Computed values

Q: What does GLLB-SC give for SnGeSeTe in Pmc21 (remark: doubtful)?
A: The electron effective mass is 0.20 m0.